According to r²SCAN+rVV10, hydroxylated m-HfO2 (001) surface, bridging OH density 7.6 nm⁻², following replacement of 7.6 OH nm⁻² by F (1.05 nm² supercell) has a mean Bader charge before the modification (surface Hf bonded to 2 F of the added atoms) of 2.71 e, a mean Bader charge after the modification (surface Hf bonded to 2 F of the added atoms) of 2.74 e, a mean length of the intact back bonds to O before the modification (surface Hf bonded to 2 F of the added atoms) of 2.134 Å and a mean length of the intact back bonds to O after the modification (surface Hf bonded to 2 F of the added atoms) of 2.106 Å.